DFT results

Q: What does DFT-r2SCAN give for ScLaBaO4 in Cmcm, no. 63?
A: The volumetric mass density is 5.85 g/cm3, the E_compound − E_competing phases is -1 meV atom⁻¹ and the cohesive energy per atom is 6.61 eV atom⁻¹.

Q: What does DFT-r2SCAN give for Cr3CsAs3 in P21/m, no. 11?
A: The volumetric mass density is 4.78 g/cm3, the E_compound − E_competing phases is 94 meV atom⁻¹, the cohesive energy per atom is 3.15 eV atom⁻¹ and the density of states at the Fermi level is 0.29 per eV per atom.

Q: What does DFT-r2SCAN give for GaZnY in P63mc, no. 186?
A: The volumetric mass density is 6.21 g/cm3, the cohesive energy per atom is 3.49 eV atom⁻¹ and the density of states at the Fermi level is 0.12 per eV per atom.

Task: estimate the DFT-r2SCAN result for WRe2C in Pnma.
Answer: volumetric mass density 18.87 g/cm3, E_compound − E_competing phases 249 meV atom⁻¹, cohesive energy per atom 7.51 eV atom⁻¹ and density of states at the Fermi level 0.49 per eV per atom

Q: What does DFT-PBE give for InPt2Hf2Sb in I-42d, no. 122?
A: The volumetric mass density is 12.51 g/cm3, the E_compound − E_competing phases is -99 meV atom⁻¹ and the cohesive energy per atom is 5.70 eV atom⁻¹.

Task: estimate the vdW-DF3-opt2 result for IrBi3S3 in R3, no. 146.
Answer: volumetric mass density 8.87 g/cm3 and E_compound − E_competing phases 110 meV atom⁻¹

Task: estimate the DFT-r2SCAN result for TlTi3H3 in Pm-3n, no. 223.
Answer: volumetric mass density 7.39 g/cm3, E_compound − E_competing phases -11 meV atom⁻¹, cohesive energy per atom 3.69 eV atom⁻¹ and density of states at the Fermi level 0.37 per eV per atom

Task: estimate the DFT-PBE result for Ru3VTa2 in Cmmm, no. 65.
Answer: volumetric mass density 12.95 g/cm3, E_compound − E_competing phases 16 meV atom⁻¹, cohesive energy per atom 7.26 eV atom⁻¹ and density of states at the Fermi level 1.03 per eV per atom

Q: What does r2SCAN+rVV10 give for NiNa2S2 in Cmc21, no. 36?
A: The volumetric mass density is 3.06 g/cm3, the E_compound − E_competing phases is 1 meV atom⁻¹ and the cohesive energy per atom is 3.63 eV atom⁻¹.

Task: estimate the r2SCAN+U result for MnZn3O4 in Pmn21, no. 31.
Answer: volumetric mass density 5.35 g/cm3 and E_compound − E_competing phases 12 meV atom⁻¹

Task: estimate the r2SCAN+rVV10 result for Cd4TlAsSe4 in R3m, no. 160 (without spin polarization).
Answer: volumetric mass density 6.02 g/cm3, cohesive energy per atom 2.70 eV atom⁻¹ and density of states at the Fermi level 0.002 per eV per atom

Q: What does r2SCAN+rVV10 give for ullmannite-type IrSbS?
A: The volumetric mass density is 10.37 g/cm3, the E_compound − E_competing phases is -119 meV atom⁻¹ and the cohesive energy per atom is 5.09 eV atom⁻¹.
In the lab, it shows a density of 10.45 g/cm³ (pyrite type, 298 K, ordered, X-ray density).

Q: What does DFT-r2SCAN give for AlCoPr2O6 in P21/c, no. 14?
A: The volumetric mass density is 7.14 g/cm3.

Task: estimate the DFT-r2SCAN result for Li2Rb2SiO4 in P-1, no. 2.
Answer: volumetric mass density 3.60 g/cm3, E_compound − E_competing phases -18 meV atom⁻¹ and cohesive energy per atom 4.69 eV atom⁻¹

Task: estimate the r2SCAN+rVV10 result for NaU2Cl6 in P-3.
Answer: volumetric mass density 5.53 g/cm3, E_compound − E_competing phases 97 meV atom⁻¹, cohesive energy per atom 4.46 eV atom⁻¹ and density of states at the Fermi level 0.87 per eV per atom

Q: What does r2SCAN+U give for Co4Cs3O8 in Cm, no. 8?
A: The volumetric mass density is 4.14 g/cm3 and the E_compound − E_competing phases is 84 meV atom⁻¹.